DFT results

rhombohedral Ti3Nb2Al2C3 [R3m, no. 160] | PET-MAD-S 1.6 (machine-learned potential) | formation energy: -0.82 eV per atom